With r2SCAN molecular dynamics, we obtain for the recoil ejection of H2O from the surface of α-cristobalite SiO2(101) with 4.9 F per nm², then modified (added HF: 1.2 per nm²) (kick along the outward normal to the group H2O as a whole, which has no covalent bonds to the surface and whose O lies 0.46 Å below the highest atom, 1.63 nm² cell at 0 K, one trajectory after a recoil of 0.2623 eV) (remark: may be off, as the trajectory didn't conserve energy well) a magnetic moment within the H2O's atomic spheres (at 31.3 fs) of 0.00 μB, a magnetic moment within the H2O's atomic spheres (at 62.8 fs) of 0.00 μB, a magnetic moment within the H2O's atomic spheres (at 97.3 fs) of 0.00 μB, a magnetic moment within the H2O's atomic spheres (at 133.3 fs) of 0.00 μB and a magnetic moment within the H2O's atomic spheres (at 169.3 fs) of 0.00 μB.